Calculated properties

With DFT-r2SCAN, we obtain for the (100) surface of CaSeO3 (P21/c) an ionisation energy of 6.26 eV.

Calculations on the (0001) facet of MoTeSe (P-3m1) with r²SCAN+rVV10 yield an ionisation energy of 5.71 eV.

With r²SCAN+rVV10, we obtain for the (001) facet of anti-K2NiF4-type Sr4Sb2O an ionisation energy of 3.49 eV.

Calculations on the (001) facet of Ba4OF6 (P-42m) with DFT-r2SCAN yield an ionisation energy of 4.94 eV.

With r²SCAN+rVV10, we obtain for the (101) facet of CsCu2P (I41/amd) an ionisation energy of 2.43 eV.

With r²SCAN+rVV10, we obtain for the (110) facet of zinc blende MgSe (F-43m) an ionisation energy of 6.47 eV.

Calculations on the (010) facet of ScAlSe3 (Ama2) with r²SCAN+rVV10 yield an ionisation energy of 6.38 eV.

Calculations on the (110) facet of In2SnSe (I-42d) with r²SCAN+rVV10 yield an ionisation energy of 4.73 eV.